Computed values

Zn$_5$SSe$_3$Te in R3m, #160
functional: r²SCAN
orientationally averaged effective hole mass (harmonic average): 0.320 mₑ

Ba$_4$Sn$_3$GeO$_{12}$ in P1, #1
functional: r2SCAN+D3(BJ)-ATM
orientationally averaged effective hole mass (harmonic average): 4.154 mₑ

BaCaBiTaO$_6$ in R3, #146
functional: HSE
remark: doubtful
orientationally averaged effective hole mass (harmonic average): 0.927 mₑ

NaIrS$_2$ in R$\bar{3}$m, #166
functional: GGA-PBEsol
orientationally averaged effective hole mass (harmonic average): 0.915 mₑ
VRH shear modulus G: 38.34 GPa
Young's modulus (Voigt–Reuss–Hill average): 98.25 GPa
elastic stiffness constant C$_{11}$: 189.9 GPa
elastic stiffness constant C$_{12}$: 62.83 GPa

BaRhAsO$_6$ in P312, #149
functional: r²SCAN
orientationally averaged effective hole mass (harmonic average): 1.538 mₑ
highest spin magnetic moment among all atomic sites: 0.970 μ_B

Cs$_2$NaGaI$_4$ in P2/m, #10
functional: GGA-PBEsol
orientationally averaged effective hole mass (harmonic average): 0.967 mₑ
VRH shear modulus G: 6.21 GPa
Young's modulus (Voigt–Reuss–Hill average): 16.21 GPa
isotropic Poisson ratio (VRH): 0.305
longitudinal sound speed in the polycrystalline material: 2.306 km/s

MgHg$_3$S$_4$ in I$\bar{4}$2m, #121
functional: GGA-PBEsol
orientationally averaged effective hole mass (harmonic average): 0.156 mₑ
VRH shear modulus G: 16.08 GPa
Young's modulus (Voigt–Reuss–Hill average): 44.23 GPa
elastic stiffness constant C$_{11}$: 70.85 GPa
elastic stiffness constant C$_{12}$: 53.70 GPa

Cs$_2$Li$_2$Cd$_2$Se$_3$S in C2, #5
functional: GGA-PBEsol
orientationally averaged effective hole mass (harmonic average): 0.560 mₑ
VRH shear modulus G: 15.18 GPa
Young's modulus (Voigt–Reuss–Hill average): 37.93 GPa
isotropic Poisson ratio (VRH): 0.249
longitudinal sound speed in the polycrystalline material: 3.079 km/s

Mg4CdZnO6 in P-3m1
functional: GGA-PBEsol
orientationally averaged effective hole mass (harmonic average): 1.232 mₑ
VRH shear modulus G: 89.02 GPa
Young's modulus (Voigt–Reuss–Hill average): 225.4 GPa
elastic stiffness constant C$_{11}$: 289.8 GPa
elastic stiffness constant C$_{12}$: 96.95 GPa

SrGaSb in P3m1, #156
functional: TASK
orientationally averaged effective hole mass (harmonic average): 0.313 mₑ

Pb$_4$CdSTe$_4$ in R3m, #160
functional: r2SCAN+rVV10
orientationally averaged effective hole mass (harmonic average): 0.227 mₑ

CoAsO$_4$ in C2/m, #12
functional: LDA+U
remark: doubtful
orientationally averaged effective hole mass (harmonic average): 2.802 mₑ

Na$_2$SiSO$_6$ in R3, #146
functional: r²SCAN
remark: doubtful
orientationally averaged effective hole mass (harmonic average): 7.119 mₑ

SrRuHgH$_6$ in R3m, #160
functional: AM05
orientationally averaged effective hole mass (harmonic average): 4.000 mₑ
VRH shear modulus G: 21.60 GPa
Young's modulus (Voigt–Reuss–Hill average): 54.63 GPa
elastic stiffness constant C$_{11}$: 112.2 GPa
elastic stiffness constant C$_{12}$: 30.42 GPa

Ga$_3$Al$_2$BN$_6$ in P3m1, #156
functional: GGA-PBEsol
orientationally averaged effective hole mass (harmonic average): 0.623 mₑ
VRH shear modulus G: 69.82 GPa
Young's modulus (Voigt–Reuss–Hill average): 188.3 GPa
elastic stiffness constant C$_{11}$: 285.8 GPa
elastic stiffness constant C$_{12}$: 218.9 GPa

GaScInN$_3$ in Imm2, #44
functional: mBEEF
orientationally averaged effective hole mass (harmonic average): 0.482 mₑ

Cs2PbMnBr6 in P-3m1
functional: GGA-PBEsol
remark: doubtful
orientationally averaged effective hole mass (harmonic average): 1.907 mₑ

Cs$_2$HgBr$_3$Cl in Cm, #8
functional: r²SCAN
remark: doubtful: two programs disagree under PBEsol
orientationally averaged effective hole mass (harmonic average): 2.588 mₑ

BaSrCaS$_3$ in C2/m, #12
functional: GGA-PBEsol
orientationally averaged effective hole mass (harmonic average): 0.518 mₑ
VRH shear modulus G: 31.51 GPa
Young's modulus (Voigt–Reuss–Hill average): 78.71 GPa
highest zone-center phonon frequency of the computed cell: 282.2 cm⁻¹
alloy formation enthalpy from the P$\bar{3}$m1 parent compounds Ba$_2$CaS$_3$ and Sr$_2$CaS$_3$: 13.26 meV/atom
isotropic Poisson ratio (VRH): 0.249

ScAlTe3 in P21/m
functional: r²SCAN
remark: doubtful
orientationally averaged effective hole mass (harmonic average): 1.054 mₑ

Y$_4$Ge$_2$BrCl$_3$ in Cm, #8
functional: r2SCAN+D3(BJ)
remark: doubtful: the gap is so narrow that the bands may be inverted
orientationally averaged effective hole mass (harmonic average): 0.561 mₑ

W$_2$SeS$_2$Te in P1, #1
functional: HSE06+D3(BJ)
orientationally averaged effective hole mass (harmonic average): 0.717 mₑ
VRH shear modulus G: 52.39 GPa
Young's modulus (Voigt–Reuss–Hill average): 126.3 GPa
highest zone-center phonon frequency of the computed cell: 423.6 cm⁻¹
alloy formation enthalpy from the Cm parent compounds W$_2$S$_3$Te and W$_2$Se$_3$Te: 4.770 meV/atom
isotropic Poisson ratio (VRH): 0.206

MgTlInCl$_4$ in Cm, #8
functional: TASK
remark: doubtful
orientationally averaged effective hole mass (harmonic average): 1.988 mₑ

MgZn2CdS2Se2 in Pm
functional: SCAN+rVV10
orientationally averaged effective hole mass (harmonic average): 0.398 mₑ
alloy formation enthalpy from the Pm parent compounds MgCd$_3$S$_2$Se$_2$ and MgZn$_3$S$_2$Se$_2$: -1.047 meV/atom